compound & symmetry & case & lab value & functional & remark & result \\
\hline
InIr2Sc2 & P4/mbm & - & - & DFT (r2SCAN) & - & magnetization M 0.00 μ_B/atom \\
Sn2KCsO3 & R32 & - & - & r2SCAN+rVV10 & - & ρ 4.60 g/cc; cohesive energy per atom 4.07 eV/atom \\
RuSc2Si2 & C2/m & - & - & DFT (r2SCAN) & - & atomic volume 17.1 Å³/atom \\
FeNa2S2 & Ibam & - & - & hybrid DFT (HSE06) & - & calculated energy band gap 2.28 eV \\
SCl4 & I-43m & - & - & DFT (r2SCAN) & - & ρ 2.07 g/cc; energy above the convex hull of competing phases -102 meV/atom; cohesive energy per atom 1.89 eV/atom \\
AcBi2O4I & P4/mmm & - & - & hybrid DFT (HSE06) & - & calculated energy band gap 1.97 eV \\
AlLi7Si & P3m1 & - & - & DFT-PBE & - & E_form -0.16 eV/atom \\
GaMn3Ti2 & C2/m & - & - & DFT (r2SCAN) & - & ρ 6.22 g/cc; energy above the convex hull of competing phases 35 meV/atom; cohesive energy per atom 3.86 eV/atom; N(EF) 0.85 per eV per atom \\
AlMnSi & P4/nmm & transition: Curie & - & PBE force theorem, mean field & - & MFA Curie temperature from force-theorem Jij 708 K \\
Fe2O3 & P-3m1 & - & Fe2O3 (hematite, R-3c): formation enthalpy -824.4 kJ/mol (298 K) & hybrid DFT (HSE06) & - & E_form -1.71 eV/atom \\
Ga5CoHo & P4/mmm & - & - & DFT-PBE & 4f levels left out & calculated energy band gap 0.00 eV \\
Zn4RbP3 & P4/mmm & - & - & r2SCANh & - & E_form -0.43 eV/atom \\
SnBiRb4I3 & R3m & - & - & r2SCAN with spin-orbit coupling & - & valence-band-edge valley splitting calculated with r²SCAN 0.000 meV \\
Rb2MoF6 & I4/mmm & - & - & r2SCAN+U & - & atomic volume 18.1 Å³/atom \\
Ca2(CO3)F2 & Ama2 & - & Ca2(CO3)F2 (brenkite, Pbcn): density 3.1 g/cm³ (specific gravity) & DFT-PBE & - & ρ 2.80 g/cc; energy above the convex hull of competing phases 47 meV/atom; cohesive energy per atom 5.77 eV/atom \\
Sn4Au5Mg4 & P-43m & - & - & DFT-PBE & - & E_form -0.39 eV/atom \\